According to PBEsol+DMFT, a (001)-oriented surface of monoclinic vanadium nickel germanide (VNiGe) (P2₁/m) (thickness t = 6.7 Å) has a maximum dynamically screened moment of a d shell in the paramagnetic state of 0.343 μB, a largest instantaneous d-electron local moment of 1.956 μB and a quasiparticle mass renormalisation of 1.406.

According to GGA-PBEsol, Ir replacing W (site 2 of 2) in gamma-tungstia (site fraction 1/8) (remark: doubtful: the moment doesn't fit the electron count, so bands are partly filled on this k-mesh) has a net μ_spin per cell of 2.333 μB and a maximum local spin moment of 0.764 μB.

At the MACE-MPA-0 (machine-learned potential) level, Hg substituting for Sb in paraelectric SbSI (Pnma) (1 in 8) (remark: doubtful: it includes the strain energy of another functional's geometry) shows an energy of substitution of 1.16 eV.

At the r²SCAN level, Ti2Co3Ir3 (R-3m) shows a unit-cell parameter a of 5.305 Å, a lattice parameter c of 12.73 Å, a crystallographic density D_x of 13.63 g/cm³, a ⟨d_NN⟩ of 2.617 Å and a mean separation ⟨d⟩ between iridium and its 12 closest neighbors of 2.635 Å.